First-principles data

Task: estimate the PBEsol result for Rh3Zn2In (space group P4/mmm).
Answer: ρ(300 K) 4.3 μΩ cm

Q: What does r2SCAN give for monoclinic BaGeIn (space group C2/m, monoclinic) (remark: doubtful)?
A: The ρ(300 K) is 69.1 μΩ cm.

Q: What does r2SCAN give for hexagonal B2InSeZr4 (space group P-6m2, hexagonal) (at the lattice parameters of Zr4InC2Se)?
A: The ρ(300 K) is 41.5 μΩ cm.

Task: estimate the r2SCAN result for NbPt6Sn (space group P4/mmm).
Answer: ρ(300 K) 68.2 μΩ cm

Q: What does r2SCAN give for hexagonal AuN2SiTi4 (space group P-6m2, hexagonal)?
A: The ρ(300 K) is 33.6 μΩ cm.

Q: What does r2SCAN give for monoclinic MoSi2Ta2Zr (space group Cm, monoclinic)?
A: The ρ(300 K) is 50.9 μΩ cm.

Task: estimate the PBEsol result for Pd5InP (space group P4/mmm).
Answer: ρ(300 K) 11.5 μΩ cm

Q: What does r2SCAN give for tetragonal AgTiZr (space group I4mm, tetragonal)?
A: The ρ(300 K) is 23.7 μΩ cm.